Simulation summary

With DFT-r2SCAN, we obtain for CaMg<sub>9</sub>Si<sub>10</sub>As<sub>20</sub> (P2<sub>1</sub>, #4) a volume of 23.8 Å^3/atom.
Calculations on CsHf<sub>8</sub>Nb<sub>8</sub>Si<sub>16</sub>Sb<sub>9</sub>Te<sub>7</sub> (Cm, #8) with r2SCAN+rVV10 yield a K<sub>0</sub> of 44 GPa.